DFT (r2SCAN) predicts that interstitial Nb in amorphous W<sub>39</sub>Si<sub>23</sub>N<sub>38</sub> (relaxed from the largest voids, site-averaged) (remark: a learned potential made the glass) has a Nb Bader charge in the transition state for the lowest-barrier migration hop of 1.62 e, a Bader volume of Nb at the saddle point of the lowest-barrier hop of 13.7 Å3, a magnetic moment on Nb at the transition state for the lowest-energy-barrier hop of 0.1 μB and a Nb nearest-neighbor distance in the transition state of the easiest hop of 1.98 angstrom.
DFT (r2SCAN) gives the point defect Nb<sub>i</sub> in cubic tantalum carbide in Fm-3m a partial charge on niobium from Bader analysis of 0.99 e, a magnetic moment on the Nb atom of 0 μB, a relaxation volume ΔV<sub>rel</sub> of 28.5 Å3, a shortest Nb-C interatomic distance of 2.02 angstrom and a shortest Nb-Ta interatomic distance of 2.25 angstrom.
DFT (r2SCAN) predicts that C on O's site next to Nb on Hf's site in monoclinic HfO2 in P21/c (charge +3, on the O site with 3 Hf at 2.04 to 2.14 Å, atom: Nb with 6 O at 1.96 to 2.29 Å and 1 C at 2.02 Å, part of the defect) has a ground-state Bader charge of Nb of 2.55 e.
DFT (r2SCAN) gives an extra Nb atom in amorphous TaC (relaxed from the largest voids, mean over sites) (remark: a learned potential made the glass) a Nb Bader charge in the transition state for the lowest-barrier migration hop of 1.26 e, a Bader volume of Nb at the saddle point of the lowest-barrier hop of 14.0 Å3, a magnetic moment on Nb at the transition state for the lowest-energy-barrier hop of 0 μB and a Nb nearest-neighbor distance in the transition state of the easiest hop of 2.08 angstrom.
r²SCAN on r²SCAN+rVV10 geometries gives a Nb atom (bonded to 5 Cl, and to 3 Ir of the surface) of intact adsorbed NbCl5 on bare Ir(111) (coverage 0.98 per nm²) a ground-state Bader charge of Nb of 2.00 e, a Bader charge on core-ionised Nb, counting the hole's positive charge of 1.58 e and a core-hole-induced increase in the adsorbate's Bader electron count (overestimates CT) of 1.20.
DFT (r2SCAN) gives Nb_Zr in a-Ru<sub>50</sub>Zr<sub>50</sub> (mean across local environments, one per site) (remark: a learned potential made the glass) an atoms-in-molecules (AIM) charge on Nb of 0.98 e, a V<sub>Bader</sub>(Nb) of 15.6 Å3, a local magnetic moment of Nb of 0 μB and a shortest interatomic distance from Nb of 2.42 angstrom.
DFT (r2SCAN) predicts that Nb<sub>i</sub> migration in trigonal tantalum hemicarbide in P-3m1 has a Bader charge on Nb at the saddle point of 0.01 e, a μ(Nb) at the transition state of 0 μB, a relaxation volume at the saddle point of 26.1 Å3, a nearest niobium-carbon distance at the transition state of 2.08 angstrom and a nearest niobium-tantalum distance at the transition state of 2.26 angstrom.